Relaxed structures from a DFT study of interstitial O near the interface of amorphous SiO2 on amorphous InGaZnO4

They can include metastable forms and reference structures, such as a clean host or a free molecule. Learned potentials proposed many of the starting structures, and made any amorphous part.

A periodic cell (Ga20In20O151Si35Zn20), relaxed in r2SCAN:
246
Lattice="11 0 0 0 11 0 0 0 26.3236" pbc="T T T"
O 6.884 4.56 0.004
Si 9.328 10.084 0.11
O 4.763 10.304 0.055
O 7.634 9.978 0.167
O 9.774 0.557 0.439
O 6.731 1.903 0.408
O 1.55 7.488 0.517
Zn 8.846 2.151 0.613
O 4.65 3.764 0.589
Zn 0.459 5.789 0.586
Ga 6.293 0.166 0.726
O 2.176 2.506 0.729
O 2.117 10.437 0.808
In 5.413 5.815 0.941
O 9.552 6.03 0.988
O 6.646 7.49 1.161
O 10.006 9.044 1.185
In 8.642 7.572 1.904
Ga 0.931 8.716 1.908
Zn 3.013 3.882 1.978
In 1.923 1.004 2.197
O 9.059 3.228 2.191
O 1.086 4.736 2.185
O 6.077 10.784 2.486
O 4.313 5.41 2.686
Zn 4.644 9.371 2.687
Ga 10.715 3.606 2.845
O 2.731 8.451 2.827
O 10.979 7.469 3.083
O 0.757 10.24 3.141
O 6.024 2.836 3.155
O 0.473 2.011 3.321
O 3.537 10.926 3.318
O 3.166 2.533 3.443
Zn 7.881 2.475 3.488
O 8.185 8.543 3.679
Ga 5.57 4.501 3.775
Zn 3.686 6.996 3.755
Zn 7.428 10.283 3.848
O 7.029 5.624 3.891
Zn 0.825 5.905 3.911
In 5.055 1.206 4.006
Ga 2.276 9.838 4.148
O 8.587 0.81 4.227
O 5.162 8.221 4.24
O 10.389 4.524 4.47
In 10.672 0.591 4.648
In 9.99 8.17 4.793
Zn 6.86 7.401 4.859
O 2.446 6.13 4.95
Ga 2.581 2.202 5.173
In 8.424 4.92 5.334
O 6.193 10.891 5.267
O 1.784 0.547 5.396
O 4.789 4.561 5.441
O 7.318 3.121 5.566
O 2.69 9.004 5.697
O 8.627 6.933 5.831
O 10.583 9.834 5.775
O 4.28 1.883 5.931
Zn 5.062 9.333 5.949
O 0.249 6.994 6.088
O 1.878 3.561 6.245
O 10.149 1.828 6.303
Zn 10.895 3.624 6.277
Ga 3.181 4.951 6.282
In 7.955 1.192 6.351
Ga 1.962 7.51 6.51
Ga 5.646 3.463 6.718
O 6.225 7.929 6.886
O 9.49 4.726 7.205
In 2.027 10.468 7.255
O 3.232 6.43 7.405
Ga 10.047 6.568 7.471
O 8.15 10.45 7.498
O 6.16 1.794 7.6
Zn 10.033 9.799 7.649
O 4.27 10.12 7.574
Ga 4.529 0.937 7.692
O 6.561 4.876 7.655
O 4.007 3.911 7.906
Ga 7.531 8.743 7.91
Zn 5.334 6.575 8.052
O 2.77 1.252 8.24
O 1.632 8.578 8.158
Zn 10.415 1.641 8.332
O 9.252 8.059 8.26
O 8.528 2.182 8.412
Ga 2.449 3.031 8.512
Ga 7.97 3.986 8.543
O 0.344 10.95 8.456
O 0.481 6.08 8.683
O 0.609 3.206 8.787
Ga 6.883 1.405 9.362
In 2.32 6.968 9.415
O 4.408 7.583 9.508
Ga 10.819 4.665 9.629
O 6.882 8.982 9.63
O 5.072 0.673 9.684
O 8.982 5.017 9.71
In 4.815 9.567 9.768
O 6.7 3.222 9.929
Zn 4.947 4.146 9.914
Zn 0.94 9.646 9.993
O 3.21 3.055 10.291
O 3.422 5.588 10.64
O 6.204 5.856 10.588
O 2.878 10.094 10.744
O 7.655 0.6 10.829
O 10.322 10.318 10.845
In 3.159 1.111 10.951
Ga 7.972 5.937 10.99
In 8.393 9.552 10.952
O 1.378 8.002 11.08
O 9.747 2.48 11.348
O 0.47 4.979 11.33
Ga 4.771 6.686 11.394
Zn 2.312 4.263 11.539
O 8.954 7.362 11.564
Ga 10.58 0.896 11.797
In 7.716 2.501 11.816
O 1.286 1.574 11.93
O 4.771 8.471 12.062
O 8.256 4.559 12.264
In 0.144 6.928 12.372
O 5.763 2.663 12.493
Zn 10.355 3.922 12.588
In 2.696 8.936 12.724
O 7.563 9.429 12.874
O 3.618 1.195 13.026
O 4.514 5.727 13.165
O 7.483 5.306 13.272
O 9.9 0.07 13.383
O 2.145 6.901 13.425
O 2.394 4.197 13.474
Zn 8.422 7.738 13.537
O 5.932 0.169 13.61
Si 5.108 1.576 13.57
Ga 5.757 9.192 13.554
O 10.253 5.594 13.721
O 10.304 8.395 13.655
O 1.321 10.12 13.731
Zn 7.91 0.163 13.781
In 1.859 2.087 13.946
Si 3.048 5.644 13.935
O 8.188 2.098 14.016
O 10.806 2.723 14.067
Si 10.779 9.873 14.111
In 5.838 4.254 14.152
O 6.613 7.784 14.512
O 4.066 9.254 14.503
O 5.035 2.487 14.882
Si 9.453 2.566 14.954
Si 9.732 5.49 15.244
O 9.075 4.037 15.534
O 3.341 5.648 15.529
O 8.631 6.666 15.553
O 10.318 10.024 15.678
O 6.259 5.38 15.761
Si 6.982 6.783 15.751
O 2.072 2.06 15.929
Si 4.034 9.731 16.072
O 9.735 1.557 16.184
O 0.023 5.686 16.184
O 5.366 10.629 16.262
O 2.718 10.564 16.47
O 7.876 10.806 16.472
Si 9.49 0.023 16.635
Si 2.442 1.051 17.1
O 4.38 3.787 17.105
Si 3.554 5.153 17.063
O 4.185 8.51 17.107
Si 6.486 0.212 17.248
O 6.638 7.509 17.155
O 6.297 1.812 17.41
O 2.068 4.952 17.701
Si 0.556 5.526 17.681
Si 4.942 2.55 17.949
Si 5.21 7.559 17.921
O 3.76 1.447 17.98
O 4.398 6.172 18.004
O 1.241 0.986 18.181
O 9.918 10.779 18.165
O 0.554 7.019 18.319
O 10.555 4.572 18.53
O 6.413 10.554 18.73
Si 10.912 0.731 19.03
O 10.055 2.079 19.302
O 5.336 3.087 19.436
O 5.643 8.123 19.388
O 2.585 8.146 19.642
Si 10.316 3.587 19.786
Si 1.146 7.403 19.756
Si 5.822 9.653 19.93
O 0.298 0.042 20.431
O 3.101 4 20.441
O 4.308 10.025 20.397
O 0.146 8.408 20.535
O 1.348 6.047 20.603
O 0.632 3.532 20.711
Si 4.684 3.858 20.678
O 9.086 4.118 20.721
O 5.229 5.378 20.867
Si 3.313 8.86 20.911
Si 1.765 4.581 21.108
Si 0.59 9.751 21.34
O 6.713 9.815 21.262
O 4.038 7.687 21.785
O 2.151 9.597 21.761
O 4.949 3.029 22.041
Si 5.004 6.423 22.081
Si 8.81 3.966 22.306
O 6.481 6.96 22.418
O 7.526 3.034 22.565
O 1.927 4.708 22.706
O 10.779 9.883 22.709
Si 6.718 10.375 22.801
O 6.038 0.841 22.901
O 8.891 8.051 22.858
Si 6.087 2.44 23.017
O 10.15 3.418 23.021
O 8.536 5.412 23.057
Si 7.845 6.891 23.236
O 8.291 10.612 23.153
O 4.38 5.574 23.345
Si 9.413 9.492 23.426
O 6.043 9.357 23.838
Si 2.93 5.06 23.906
O 5.758 2.902 24.537
Si 10.575 3.435 24.59
O 2.365 6.346 24.732
O 0.748 2.35 24.826
O 2.982 3.699 24.8
O 7.565 6.936 24.844
O 9.714 9.42 25.004
O 3.002 0.924 25.121
O 2.842 9.085 25.075
O 10.912 4.928 25.176
O 9.142 3.168 25.345
Si 2.258 2.369 25.434
In 8.708 5.269 25.628
In 6.177 8.464 25.647
Si 2.755 7.577 25.712
Si 3.163 10.476 25.892
Si 5.95 3.223 26.108
O 4.307 7.284 26.2

A periodic cell (Ga20In20O151Si35Zn20), relaxed in r2SCAN:
246
Lattice="11 0 0 0 11 0 0 0 26.3236" pbc="T T T"
Si 9.319 10.083 0.105
O 4.752 10.3 0.07
O 7.626 9.975 0.176
O 9.767 0.558 0.423
O 6.727 1.899 0.421
O 1.555 7.486 0.524
Zn 8.845 2.152 0.633
O 4.64 3.759 0.583
Zn 0.459 5.793 0.589
Ga 6.285 0.162 0.731
O 2.163 2.514 0.735
O 2.099 10.437 0.815
In 5.414 5.806 0.934
O 9.555 6.036 1
O 6.662 7.471 1.16
O 10.008 9.051 1.18
In 8.652 7.58 1.924
Ga 0.93 8.743 1.905
Zn 3.007 3.896 1.98
In 1.902 1.019 2.204
O 9.056 3.25 2.195
O 1.075 4.752 2.2
O 6.066 10.8 2.494
O 4.315 5.428 2.682
Zn 4.623 9.401 2.7
O 2.709 8.479 2.838
Ga 10.698 3.639 2.877
O 10.961 7.499 3.091
O 0.744 10.274 3.142
O 6.014 2.875 3.156
O 0.466 2.045 3.339
O 3.518 10.95 3.325
O 3.157 2.557 3.44
Zn 7.873 2.522 3.5
Zn 3.676 7.017 3.742
O 8.178 8.574 3.686
Ga 5.577 4.542 3.785
O 7.039 5.661 3.914
Zn 0.815 5.934 3.904
Zn 7.415 10.314 3.871
In 5.046 1.234 3.994
O 8.577 0.844 4.232
O 5.144 8.245 4.243
Ga 2.254 9.867 4.164
O 10.369 4.567 4.506
In 10.661 0.63 4.664
In 9.976 8.201 4.806
O 2.431 6.169 4.935
Zn 6.843 7.437 4.864
Ga 2.576 2.241 5.171
O 6.162 10.916 5.271
O 1.782 0.586 5.399
O 4.79 4.625 5.448
In 8.405 4.981 5.409
O 7.318 3.17 5.543
O 2.683 9.031 5.715
O 10.645 9.852 5.767
O 4.287 1.941 5.91
O 8.608 6.999 5.876
Zn 5.026 9.349 5.954
O 0.211 7.022 6.122
In 7.953 1.272 6.349
O 10.135 1.902 6.299
O 1.89 3.593 6.265
Zn 10.896 3.696 6.321
Ga 3.175 5.011 6.277
Ga 1.912 7.555 6.521
Ga 5.656 3.524 6.714
O 6.235 7.974 6.89
O 9.485 4.806 7.297
In 2.029 10.519 7.263
O 8.227 10.511 7.396
O 3.013 6.399 7.451
Ga 10.036 6.653 7.536
O 6.172 1.853 7.596
O 6.658 4.92 7.591
Zn 10.085 9.843 7.639
O 4.265 10.194 7.564
Ga 4.529 1.013 7.652
Ga 7.544 8.862 7.828
O 4.04 3.932 7.902
O 2.771 1.312 8.203
O 1.592 8.641 8.189
Zn 10.394 1.696 8.321
Zn 5.761 6.632 8.3
O 9.231 8.153 8.303
O 8.519 2.248 8.444
O 0.345 0.034 8.451
Ga 2.424 3.08 8.46
Ga 8.004 4.059 8.585
O 0.588 3.284 8.736
O 0.377 6.193 8.825
Ga 6.845 1.504 9.398
In 2.32 6.977 9.409
O 4.389 7.694 9.406
O 6.851 9.163 9.521
O 5.055 0.783 9.679
Ga 10.817 4.683 9.689
In 4.777 9.687 9.742
Zn 4.861 4.146 9.835
O 6.643 3.342 9.909
O 8.983 4.887 9.941
Zn 0.972 9.663 9.972
O 3.142 3.095 10.267
O 6.406 6.21 10.256
O 3.584 5.617 10.589
O 2.823 10.169 10.67
O 7.731 0.725 10.821
In 8.388 9.62 10.813
O 10.335 10.305 10.811
In 3.157 1.164 10.943
Ga 4.902 6.911 11.124
O 1.457 8.01 11.134
Ga 7.954 5.861 11.202
O 0.607 4.983 11.333
O 9.83 2.547 11.419
Zn 2.475 4.35 11.591
O 9.016 7.288 11.672
Ga 10.572 0.886 11.754
In 7.793 2.705 11.755
O 1.278 1.549 11.94
O 4.815 8.749 11.905
O 5.791 2.472 12.382
In 0.16 6.895 12.35
O 7.617 4.656 12.559
Zn 10.738 3.801 12.654
In 2.742 8.929 12.716
O 7.595 9.47 12.716
O 3.643 1.094 13.023
O 5.052 6.469 12.955
O 4.394 5.184 13.22
O 9.935 0.058 13.357
O 2.196 6.784 13.426
Si 5.142 1.501 13.537
O 2.227 4.07 13.532
Zn 8.545 7.951 13.537
Ga 5.785 9.215 13.49
Zn 7.928 0.217 13.576
O 5.968 0.104 13.678
O 10.276 5.476 13.656
O 10.453 8.404 13.691
O 1.393 10.213 13.761
In 1.849 1.807 13.98
O 8.188 2.114 13.985
In 6.177 4.058 14.03
Si 2.913 5.47 14.046
Si 10.846 9.912 14.124
O 10.845 2.616 14.175
O 4.081 9.188 14.476
O 6.779 7.984 14.55
O 5.143 2.449 14.823
Si 9.436 2.526 14.969
Si 9.768 5.429 15.187
O 8.684 6.633 15.424
O 9.036 4.017 15.494
O 6.292 5.426 15.469
O 3.263 5.596 15.604
Si 7.039 6.802 15.648
O 10.359 10.063 15.677
O 2.141 1.922 15.944
Si 4.059 9.625 16.06
O 9.639 1.547 16.235
O 0.048 5.587 16.152
O 5.354 10.561 16.28
O 2.738 10.422 16.527
O 7.875 10.708 16.507
Si 9.469 10.994 16.655
O 4.253 8.366 17.041
Si 2.474 0.923 17.135
O 4.379 3.698 17.094
Si 3.543 5.058 17.11
O 6.693 7.338 17.133
Si 6.487 0.142 17.251
O 6.303 1.745 17.411
Si 0.547 5.451 17.672
O 2.058 4.869 17.758
Si 5.265 7.441 17.897
O 3.78 1.352 18.014
Si 4.946 2.471 17.958
O 4.434 6.064 18.021
O 1.257 0.898 18.2
O 9.922 10.729 18.174
O 0.53 6.955 18.283
O 10.528 4.514 18.516
O 6.418 10.499 18.739
Si 10.918 0.673 19.041
O 10.07 2.028 19.301
O 5.327 3.031 19.439
O 5.686 8.047 19.35
O 2.565 8.081 19.596
Si 1.119 7.355 19.72
Si 10.316 3.537 19.786
Si 5.825 9.576 19.914
O 4.299 9.937 20.347
O 0.288 0 20.453
O 3.11 3.995 20.454
O 0.127 8.371 20.494
O 1.312 6.009 20.584
O 0.639 3.494 20.702
Si 4.689 3.811 20.684
O 9.084 4.063 20.72
O 5.275 5.315 20.875
Si 3.3 8.783 20.867
Si 1.758 4.558 21.107
Si 0.585 9.691 21.331
O 6.688 9.749 21.263
O 4.027 7.61 21.735
O 2.148 9.519 21.73
O 4.937 2.976 22.046
Si 5.01 6.372 22.071
Si 8.801 3.931 22.307
O 6.47 6.94 22.425
O 7.519 2.998 22.568
O 1.91 4.705 22.703
O 10.795 9.808 22.713
Si 6.72 10.335 22.791
O 6.041 0.801 22.896
O 8.887 8.013 22.857
Si 6.082 2.399 23.021
O 10.144 3.397 23.028
O 8.52 5.381 23.04
O 8.3 10.576 23.11
Si 7.838 6.858 23.235
O 4.374 5.537 23.336
Si 9.412 9.454 23.418
O 6.056 9.331 23.847
Si 2.919 5.049 23.903
O 5.75 2.863 24.541
Si 10.566 3.426 24.597
O 2.369 6.342 24.73
O 0.738 2.34 24.834
O 2.968 3.69 24.799
O 7.565 6.907 24.844
O 9.691 9.409 25
O 2.994 0.92 25.134
O 2.837 9.082 25.082
O 10.907 4.921 25.181
Si 2.247 2.364 25.441
O 9.135 3.164 25.355
In 8.706 5.261 25.651
Si 2.756 7.572 25.715
In 6.189 8.449 25.657
Si 3.153 10.472 25.904
Si 5.941 3.209 26.108
O 4.31 7.28 26.199
O 6.874 4.547 26.319

A periodic cell (Ga20In20O151Si35Zn20), relaxed in r2SCAN:
246
Lattice="11 0 0 0 11 0 0 0 26.3236" pbc="T T T"
O 6.881 4.546 0.011
Si 9.321 10.078 0.113
O 4.755 10.295 0.068
O 7.627 9.964 0.176
O 9.763 0.552 0.443
O 6.725 1.89 0.403
O 1.549 7.476 0.519
Zn 8.844 2.152 0.619
O 4.642 3.749 0.578
Zn 0.447 5.783 0.605
Ga 6.288 0.155 0.733
O 2.164 2.505 0.738
O 2.106 10.431 0.815
In 5.401 5.8 0.929
O 9.54 6.028 0.995
O 6.63 7.48 1.161
O 10.001 9.039 1.188
In 8.625 7.574 1.898
Ga 0.936 8.715 1.908
Zn 3.003 3.878 1.988
In 1.913 1 2.208
O 9.056 3.228 2.199
O 1.069 4.728 2.206
O 6.079 10.776 2.496
O 4.314 5.4 2.682
Zn 4.646 9.364 2.7
O 2.74 8.449 2.829
Ga 10.702 3.602 2.879
O 10.99 7.462 3.081
O 0.76 10.238 3.143
O 6.019 2.829 3.156
O 0.464 2.006 3.338
O 3.536 10.925 3.323
O 3.157 2.537 3.456
Zn 7.878 2.471 3.493
O 8.177 8.536 3.68
Ga 5.571 4.497 3.776
Zn 3.689 6.988 3.754
O 7.033 5.61 3.915
Zn 0.819 5.897 3.928
Zn 7.429 10.279 3.867
In 5.059 1.196 4.011
O 8.585 0.807 4.237
Ga 2.275 9.833 4.152
O 5.166 8.21 4.256
O 10.381 4.508 4.52
In 10.667 0.595 4.672
In 9.984 8.16 4.778
O 2.452 6.119 4.942
Zn 6.858 7.388 4.873
Ga 2.59 2.204 5.187
O 6.19 10.881 5.287
O 1.785 0.553 5.401
O 4.791 4.561 5.443
In 8.407 4.911 5.389
O 7.315 3.109 5.561
O 2.71 8.998 5.699
O 8.63 6.927 5.835
O 10.618 9.812 5.754
O 4.297 1.885 5.93
Zn 5.052 9.31 5.969
O 0.24 6.976 6.078
O 10.121 1.839 6.327
O 1.892 3.549 6.3
Zn 10.886 3.629 6.339
Ga 3.195 4.971 6.294
In 7.942 1.206 6.365
Ga 1.942 7.513 6.508
Ga 5.662 3.473 6.717
O 6.241 7.935 6.928
O 9.471 4.746 7.296
In 2.052 10.469 7.252
O 3.115 6.401 7.439
Ga 10.046 6.592 7.473
O 8.227 10.476 7.466
O 6.176 1.821 7.639
O 6.624 4.87 7.625
Zn 10.092 9.771 7.631
O 4.287 10.143 7.587
Ga 4.545 0.963 7.692
O 4.028 3.889 7.897
Ga 7.54 8.819 7.891
O 1.587 8.593 8.142
O 2.778 1.255 8.217
O 9.232 8.074 8.245
Zn 5.594 6.614 8.289
Zn 10.38 1.618 8.355
Ga 2.403 3.026 8.437
O 0.363 10.968 8.426
O 8.516 2.208 8.502
Ga 7.978 4.015 8.605
O 0.417 6.114 8.739
O 0.566 3.219 8.766
In 2.31 6.976 9.397
Ga 6.861 1.47 9.453
O 4.342 7.666 9.498
O 6.89 9.118 9.604
O 5.069 0.726 9.712
Ga 10.805 4.664 9.662
Zn 4.851 4.099 9.809
In 4.807 9.623 9.773
O 8.956 4.922 9.931
O 6.646 3.314 9.973
Zn 0.951 9.688 9.998
O 3.136 3.05 10.237
O 6.299 6.154 10.233
O 3.538 5.557 10.572
O 2.874 10.135 10.747
Ga 8.03 6.262 10.834
O 10.354 10.473 10.791
O 7.682 0.723 10.936
In 8.445 9.658 10.906
In 3.14 1.143 10.962
O 1.42 8.033 11.065
O 0.556 5.009 11.32
Ga 4.839 6.724 11.297
O 9.194 7.588 11.275
O 9.75 2.61 11.442
Zn 2.388 4.291 11.525
Ga 10.573 0.984 11.829
In 7.718 2.716 11.851
O 1.281 1.657 11.963
O 4.784 8.466 12.056
In 0.145 6.96 12.31
O 5.708 2.571 12.439
Zn 10.594 3.899 12.642
O 7.571 5.974 12.636
In 2.713 8.945 12.72
O 7.559 9.365 12.79
O 3.603 1.099 13.04
O 7.657 4.567 13.044
O 4.566 5.705 13.098
O 9.89 0.05 13.353
O 2.18 6.885 13.381
Si 5.101 1.51 13.548
O 2.439 4.184 13.459
Zn 8.423 7.729 13.506
O 5.945 0.117 13.603
Zn 7.906 0.175 13.602
O 10.23 5.556 13.643
O 10.302 8.37 13.649
Ga 5.762 9.177 13.552
O 1.308 10.112 13.717
Si 3.1 5.644 13.894
In 1.908 2.054 13.985
O 8.203 2.087 13.996
O 10.846 2.674 14.122
In 5.81 4.194 14.112
Si 10.767 9.857 14.097
O 4.053 9.253 14.497
O 6.616 7.898 14.616
O 5.024 2.43 14.855
Si 9.453 2.538 14.96
Si 9.743 5.461 15.193
O 9.104 4.018 15.536
O 3.396 5.644 15.489
O 8.627 6.631 15.454
O 6.279 5.378 15.644
Si 6.99 6.783 15.732
O 10.304 10.009 15.66
O 2.095 2.025 15.962
O 0.029 5.692 16.133
Si 4.052 9.71 16.071
O 9.706 1.531 16.193
O 5.359 10.642 16.257
O 2.733 10.521 16.516
O 7.872 10.758 16.52
Si 9.478 10.993 16.637
Si 3.572 5.137 17.028
Si 2.465 1.015 17.134
O 4.399 3.769 17.068
O 4.261 8.473 17.076
O 6.694 7.383 17.204
Si 6.483 0.2 17.254
O 6.312 1.805 17.408
O 2.074 4.94 17.635
Si 0.562 5.512 17.635
Si 4.958 2.546 17.94
Si 5.247 7.513 17.926
O 3.782 1.438 18
O 4.401 6.143 17.996
O 1.268 0.965 18.218
O 9.948 10.75 18.156
O 0.559 6.999 18.288
O 10.571 4.551 18.492
O 6.385 10.548 18.737
Si 10.916 0.713 19.031
O 10.058 2.066 19.28
O 5.347 3.106 19.419
O 5.651 8.102 19.39
O 2.579 8.125 19.625
Si 1.137 7.387 19.731
Si 10.326 3.575 19.758
Si 5.811 9.635 19.932
O 0.273 0.033 20.445
O 3.108 4.006 20.431
O 4.295 10.001 20.394
O 0.135 8.395 20.505
O 1.332 6.033 20.584
O 0.641 3.516 20.686
Si 4.69 3.86 20.669
O 9.102 4.111 20.703
O 5.239 5.376 20.868
Si 3.299 8.836 20.901
Si 1.764 4.573 21.095
Si 0.574 9.729 21.331
O 6.7 9.8 21.266
O 2.135 9.571 21.748
O 4.02 7.666 21.781
O 4.954 3.021 22.026
Si 4.995 6.413 22.084
Si 8.815 3.96 22.288
O 6.465 6.962 22.432
O 7.533 3.023 22.542
O 1.92 4.7 22.693
O 10.775 9.848 22.707
Si 6.713 10.368 22.801
O 6.039 0.837 22.896
O 8.879 8.039 22.862
Si 6.093 2.436 23.004
O 10.152 3.42 23.018
O 8.526 5.404 23.037
O 8.289 10.602 23.148
Si 7.836 6.878 23.236
O 4.37 5.558 23.343
Si 9.406 9.478 23.428
O 6.037 9.36 23.846
Si 2.917 5.053 23.899
O 5.767 2.903 24.525
Si 10.568 3.429 24.589
O 2.351 6.343 24.72
O 0.738 2.342 24.832
O 2.966 3.695 24.799
O 7.56 6.918 24.846
O 9.705 9.416 25.006
O 2.995 0.92 25.134
O 2.834 9.081 25.081
O 10.903 4.919 25.186
O 9.132 3.158 25.339
Si 2.248 2.365 25.442
In 8.703 5.259 25.634
In 6.169 8.454 25.646
Si 2.746 7.568 25.707
Si 3.155 10.47 25.901
Si 5.947 3.211 26.101
O 4.3 7.269 26.186

A periodic cell (Ga20In20O151Si35Zn20, charge +1, net moment 1 μB), relaxed in r2SCAN:
246
Lattice="11 0 0 0 11 0 0 0 26.3236" pbc="T T T"
O 6.888 4.558 0.005
Si 9.33 10.091 0.117
O 4.758 10.3 0.071
O 7.636 9.979 0.183
O 6.733 1.904 0.412
O 9.779 0.56 0.463
O 1.556 7.486 0.513
Zn 8.851 2.159 0.598
O 4.652 3.76 0.583
Zn 0.458 5.793 0.581
Ga 6.293 0.167 0.728
O 2.171 2.508 0.73
O 2.107 10.428 0.813
In 5.411 5.815 0.922
O 9.55 6.033 0.987
O 6.632 7.498 1.164
O 10.011 9.046 1.188
In 8.63 7.581 1.885
Ga 0.937 8.726 1.89
Zn 3.022 3.882 1.967
In 1.917 1.005 2.193
O 9.079 3.229 2.186
O 1.092 4.739 2.187
O 6.073 10.796 2.494
O 4.324 5.415 2.683
Zn 4.641 9.378 2.674
Ga 10.728 3.608 2.849
O 2.745 8.456 2.823
O 0.003 7.474 3.079
O 0.756 10.242 3.149
O 6.038 2.844 3.172
O 3.531 10.937 3.325
O 0.496 2.022 3.353
O 3.178 2.549 3.45
Zn 7.891 2.467 3.46
Zn 3.699 7.001 3.747
O 8.189 8.545 3.675
Ga 5.579 4.513 3.772
Zn 7.432 10.287 3.84
O 7.039 5.633 3.901
Zn 0.845 5.91 3.892
In 5.053 1.214 4.005
Ga 2.28 9.832 4.14
O 8.587 0.818 4.226
O 5.168 8.237 4.249
O 10.405 4.522 4.486
In 10.669 0.593 4.653
In 10.001 8.173 4.771
Zn 6.87 7.411 4.853
O 2.456 6.134 4.953
Ga 2.57 2.204 5.165
In 8.44 4.922 5.324
O 6.209 10.911 5.278
O 1.771 0.556 5.414
O 4.803 4.575 5.445
O 7.321 3.14 5.6
O 2.686 9.012 5.7
O 8.645 6.935 5.837
O 10.552 9.837 5.781
O 4.269 1.883 5.934
Zn 5.073 9.346 5.944
O 0.255 7.004 6.087
In 7.934 1.188 6.345
O 10.126 1.829 6.316
O 1.883 3.553 6.286
Zn 10.883 3.622 6.288
Ga 3.19 4.957 6.275
Ga 1.968 7.511 6.504
Ga 5.666 3.481 6.716
O 6.234 7.947 6.901
O 9.472 4.737 7.238
In 2.022 10.468 7.254
O 3.236 6.431 7.411
Ga 10.036 6.586 7.447
O 8.142 10.475 7.548
O 6.155 1.817 7.613
Zn 10.021 9.794 7.649
O 4.276 10.131 7.572
Ga 4.525 0.952 7.675
O 6.54 4.884 7.715
O 4.009 3.909 7.899
Ga 7.526 8.762 7.935
Zn 5.324 6.598 8.042
O 1.63 8.58 8.161
O 2.765 1.245 8.266
Zn 10.392 1.628 8.326
O 9.237 8.051 8.29
O 8.517 2.201 8.458
Ga 2.422 3.037 8.452
O 0.335 10.945 8.461
Ga 7.972 4.001 8.565
O 0.472 6.099 8.685
O 0.585 3.199 8.786
Ga 6.871 1.437 9.374
In 2.32 6.976 9.411
O 4.399 7.608 9.509
Ga 10.836 4.674 9.618
O 5.069 0.686 9.686
O 6.887 8.983 9.669
In 4.81 9.59 9.749
Zn 4.92 4.145 9.832
O 8.992 4.992 9.781
O 6.677 3.243 9.99
Zn 0.919 9.645 9.985
O 3.182 3.063 10.251
O 3.468 5.584 10.618
O 6.259 5.958 10.571
O 2.856 10.092 10.723
O 7.633 0.633 10.854
In 3.096 1.115 10.863
Ga 8.019 6.116 10.863
O 10.314 10.352 10.859
In 8.377 9.622 10.978
O 1.379 8.007 11.09
O 0.518 4.985 11.315
Ga 4.785 6.714 11.361
O 9.702 2.523 11.451
Zn 2.369 4.26 11.534
O 8.998 7.423 11.614
Ga 10.553 0.913 11.83
O 1.252 1.62 11.928
In 7.675 2.489 11.876
O 4.763 8.476 12.067
O 7.992 4.68 12.278
In 0.16 6.921 12.376
O 5.75 2.673 12.623
Zn 10.581 3.845 12.602
In 2.694 8.97 12.715
O 3.6 1.107 12.935
O 7.575 9.454 12.915
O 4.512 5.694 13.161
O 7.313 5.213 13.273
O 9.89 0.061 13.412
O 2.141 6.902 13.438
O 2.383 4.181 13.473
O 5.926 0.139 13.623
Si 5.047 1.498 13.566
Zn 8.487 7.857 13.606
Ga 5.747 9.175 13.558
O 10.198 5.53 13.65
O 10.386 8.398 13.704
O 1.344 10.197 13.739
Zn 7.899 0.158 13.907
Si 3.036 5.637 13.923
In 1.887 1.979 13.962
O 8.19 2.097 14.052
O 10.84 2.686 14.12
Si 10.812 9.9 14.141
In 5.58 4.144 14.324
O 6.599 7.752 14.487
O 4.054 9.241 14.502
O 4.815 2.334 14.915
Si 9.467 2.559 14.98
Si 9.756 5.474 15.212
O 9.084 4.042 15.527
O 3.398 5.598 15.51
O 8.637 6.657 15.456
O 6.335 5.314 15.738
Si 6.986 6.753 15.716
O 10.354 10.043 15.708
O 2.02 2.007 15.948
O 0.044 5.7 16.14
Si 4.036 9.7 16.079
O 9.729 1.568 16.224
O 5.377 10.587 16.26
O 7.882 10.806 16.419
O 2.726 10.53 16.492
Si 9.496 0.029 16.657
Si 2.425 1.012 17.123
O 4.398 3.767 17.076
Si 3.56 5.132 17.068
O 6.655 7.456 17.127
O 4.203 8.462 17.089
Si 6.493 0.192 17.235
O 6.283 1.791 17.385
O 2.066 4.943 17.669
Si 0.556 5.529 17.657
Si 5.234 7.528 17.915
O 3.743 1.44 17.988
Si 4.935 2.528 17.951
O 4.42 6.139 17.999
O 1.229 0.926 18.206
O 9.878 10.778 18.193
O 0.565 7.021 18.29
O 10.549 4.574 18.493
O 6.457 10.535 18.712
Si 10.888 0.724 19.055
O 10.052 2.091 19.285
O 5.337 3.083 19.423
O 5.686 8.105 19.365
O 2.599 8.139 19.611
Si 1.157 7.406 19.733
Si 10.318 3.6 19.767
Si 5.853 9.637 19.916
O 4.331 10.011 20.35
O 3.112 4.007 20.426
O 0.251 0.051 20.467
O 0.16 8.415 20.508
O 1.354 6.047 20.574
O 0.642 3.539 20.676
Si 4.693 3.858 20.674
O 9.098 4.139 20.709
O 5.245 5.375 20.858
Si 3.327 8.859 20.879
Si 1.772 4.585 21.092
Si 0.597 9.746 21.34
O 6.728 9.805 21.253
O 2.169 9.611 21.719
O 4.048 7.687 21.757
O 4.956 3.025 22.033
Si 5.009 6.422 22.071
Si 8.818 3.976 22.295
O 6.481 6.962 22.419
O 7.535 3.042 22.546
O 1.926 4.709 22.689
O 10.816 9.837 22.729
Si 6.745 10.378 22.79
O 6.062 0.843 22.882
O 8.894 8.049 22.865
Si 6.101 2.441 23.006
O 10.16 3.427 23.008
O 8.538 5.415 23.058
O 8.322 10.615 23.125
Si 7.845 6.893 23.238
O 4.374 5.574 23.329
Si 9.429 9.486 23.428
O 6.072 9.37 23.837
Si 2.926 5.06 23.893
O 5.771 2.898 24.529
Si 10.577 3.435 24.579
O 2.36 6.347 24.719
O 0.747 2.348 24.824
O 2.978 3.701 24.794
O 7.562 6.934 24.847
O 9.709 9.432 25.01
O 3.001 0.923 25.133
O 2.841 9.087 25.073
O 10.912 4.925 25.177
O 9.14 3.167 25.327
Si 2.256 2.371 25.431
In 8.711 5.268 25.621
In 6.179 8.467 25.64
Si 2.755 7.574 25.701
Si 3.159 10.473 25.896
Si 5.954 3.221 26.101
O 4.309 7.281 26.183
